| compound | system | theory | remark | isotropic La-139 hyperfine coupling of the atom with the most spin (charge state 0) [MHz] |
|---|---|---|---|---|
| V_O–F complex near the a-La2O3/a-SiO2 interface | 1.8 Å into the amorphous La2O3 from interface 1 | DFT-HSE06 | one site in one model; this method missed its lab check | 129.1 |